* ZrTiN [#65]: PBEsol polycrystalline longitudinal sound velocity 7.582 km s⁻¹, polycrystalline transverse sound velocity 4.301 km s⁻¹, θ$_D$^el 592.9 K
* NaSrAs [F-43m]: PET-MAD-S 1.6 (machine-learned potential) polycrystalline longitudinal sound velocity 4.077 km s⁻¹, polycrystalline transverse sound velocity 2.315 km s⁻¹, θ$_D$^el 243.7 K